DFT-r2SCAN run on KAcSnO4 (space group I4mm) finished: electron effective mass m_n* (density of states) = 0.41 mₑ, conduction band effective density of states N_c at 300 K = 6.6e+18 cm⁻³, energy offset of the second conduction band from the first = 1.12 eV, hole effective mass = 3.2 mₑ, effective hole mass for density of states calculations = 13 mₑ, effective density of states in the valence band at 300 K = 1.2e+21 cm⁻³
DFT-r2SCAN run on Eu2Rh3Ga9 (space group Cmcm) finished: net magnetic moment μ = 0.00 μB/atom